formula & symmetry & system & functional & remark & change in the rigid work of separation per P atom (from the pure crystal's) [eV] & peak traction (in rigid separation, estimated at r2SCAN's peak opening) [GPa] & relative change in the peak traction (from the pure crystal's, estimated at r2SCAN's peak opening) [%] \\
\hline
Si & Fd-3m & cleavage through a sheet of P on Si sites in the (111) plane, 7.8 P per nm² or 1 per primitive cell of the plane, neutral cell, cut between atomic planes 2.36 Å apart & r2SCAN+rVV10 on r2SCAN geometries & not checked against measurements & -1.36 & 18.2 & -19.8 \\